Simulation summary

At the rVV10 level, monoclinic Li2TeIBr5 (Cm) (uniaxially strained by +1% along [100]) shows a V/N of 29.2 Å^3/atom.